Compound, Space group, Case, Functional, Remark, Computed band gap [eV]
CaScPt2Ga2, P-3m1, "(11-20) surface, 6.6 Å film", HSE06, -, 0.0
Al5In3, Amm2, -, HSE06, -, 0.0
Sr2ZnNAs, P21/m, "(010) surface plane, 6.0-Å-thick slab", r2SCAN, -, 0.9
La2AuP2O, C2/m, "(110) surface, 11.9 Å film", HSEsol+SOC, -, 0.8
Sb6SSe3Te5, Cm, "two-dimensional crystal, layer number N = 1", r2SCAN+D4, -, 0.9
Fe5Pt3Pd2, P4/mmm, "(101) surface, 10.6 Å film", HSE06, -, 0.0
NbCu2Zn3, P4/mmm, "(110) surface plane, 6.0-Å-thick slab", HSE06, -, 0.0
RbK3Na2As2, P3m1, "(11-20) surface plane, 8.0-Å-thick slab", HISS, -, 0.4
TiVZn4, P4/mmm, "(110) surface plane, 9.6-Å-thick slab", PBEsol, doubtful, 0.0
SrPt2ZnGe, -, "(100) slab, about 9 Å thick, orientation given in the ordered crystal's axes, with iridium in place of the outermost platinum", HSE12s, -, 0.0
Ti3VC2N2, Cm, "(010) surface plane, 5.9-Å-thick slab", HISS, -, 0.0
Mg7In2, P-31m, "(11-20) surface plane, 5.5-Å-thick slab", HSE06, -, 0.0